Compound & Space group & Theory & Result \\
\hline
monoclinic Ti$_{2}$VMoC$_{4}$ & P2/m, #10 & r²SCAN & resistivity at 300 K 37.2 μΩ cm \\
rhombohedral SrIrGe$_{2}$ & R-3m, #166 & BEEF-vdW & formation energy -0.50 eV per atom \\
monoclinic Rb$_{2}$CaThO$_{4}$ & P2/m, #10 & r²SCAN & static dielectric constant 13.2 \\
triclinic ordered BaSi$_{0.75}$Ge$_{0.25}$O$_{3}$ & P1, #1 & rigid-ion Morse (force field) & shear modulus (Hill average) 19.94 GPa; Young's modulus (Hill average) 50.96 GPa; highest zone-centre vibration of the computed cell 965.2 cm⁻¹; energy of mixing from BaSiO3 and BaGeO3 in the P212121 structure 1.500 meV/atom; Poisson's ratio (Hill average) 0.278; longitudinal speed of sound in a polycrystal 3.819 km/s \\